r2SCAN+DMFT at 600 K with no U on the anions gives TiNb$_3$N$_4$ (Pm$\bar{3}$m) a conductivity spectral weight from 0 to 0.5 eV in DMFT, normalised to its band-theory value of 91 %, a visible light transmittance of a 10 nm film (DMFT) of 44 %, an α$_{sol}$ (flat metal surface, DMFT) of 13 %, a DMFT absorption coefficient at 633 nm of 87.5 per μm, a reflectivity at 633 nm (DMFT) of 88 % and an E$_g$ from paramagnetic DMFT optics of 0.0 eV. r2SCAN+DMFT at 600 K with no U on the anions predicts that Sc$_5$Ti$_3$N$_8$ (R$\bar{3}$m) has a conductivity spectral weight from 0 to 0.5 eV in DMFT, normalised to its band-theory value of 99 %, a T$_{vis}$ of a 10 nm metal film from DMFT of 75 %, a DMFT solar absorptance of a flat surface of 50 %, a DMFT absorption coefficient at 5000 nm of 50.9 per μm, a reflectivity at 5000 nm (DMFT) of 96 % and an E$_g$ from paramagnetic DMFT optics of 0.0 eV. r2SCAN+DMFT at 600 K with no U on the anions predicts that Ba$_3$LaTi$_4$O$_{12}$ (R32) has a conductivity spectral weight from 0 to 0.5 eV in DMFT, normalised to its band-theory value of 83 %, a T$_{vis}$ of a 10 nm metal film from DMFT of 93 %, a DMFT solar absorptance of a flat surface of 82 %, a DMFT absorption coefficient at 5000 nm of 21.0 per μm, a reflectivity at 5000 nm (DMFT) of 90 % and an E$_g$ from paramagnetic DMFT optics of 0.0 eV. r2SCAN+DMFT at 600 K with no U on the anions predicts that V$_4$O$_9$ (Pnma) has a conductivity spectral weight from 0 to 0.5 eV in DMFT, normalised to its band-theory value of 49 %, a visible light transmittance of a 10 nm film (DMFT) of 83 %, an α$_{sol}$ (flat metal surface, DMFT) of 80 %, a DMFT absorption coefficient at 633 nm of 7.9 per μm, a reflectivity at 633 nm (DMFT) of 14 % and an E$_g$ from paramagnetic DMFT optics of 0.0 eV. r2SCAN+DMFT at 600 K with no U on the anions predicts that TiRuO$_4$ (Cmmm) has a conductivity spectral weight from 0 to 0.5 eV in DMFT, normalised to its band-theory value of 67 %, a T$_{vis}$ of a 10 nm metal film from DMFT of 65 %, a DMFT solar absorptance of a flat surface of 71 %, a DMFT absorption coefficient at 5000 nm of 22.3 per μm, a reflectivity at 5000 nm (DMFT) of 84 % and an E$_g$ from paramagnetic DMFT optics of 0.0 eV. r2SCAN+DMFT at 600 K with no U on the anions gives Al$_2$Ti$_5$N$_3$ (R$\bar{3}$m) a conductivity spectral weight from 0 to 0.5 eV in DMFT, normalised to its band-theory value of 97 %, a T$_{vis}$ of a 10 nm metal film from DMFT of 24 %, a DMFT solar absorptance of a flat surface of 44 %, a DMFT absorption coefficient at 5000 nm of 27.0 per μm, a reflectivity at 5000 nm (DMFT) of 85 % and an E$_g$ from paramagnetic DMFT optics of 0.0 eV. r2SCAN+DMFT at 600 K with no U on the anions gives Sr$_4$Ti$_4$O$_{11}$ (Amm2) a conductivity spectral weight from 0 to 0.5 eV in DMFT, normalised to its band-theory value of 58 %, a visible light transmittance of a 10 nm film (DMFT) of 80 %, an α$_{sol}$ (flat metal surface, DMFT) of 83 %, a DMFT absorption coefficient at 633 nm of 13.8 per μm, a reflectivity at 633 nm (DMFT) of 16 % and an E$_g$ from paramagnetic DMFT optics of 0.0 eV.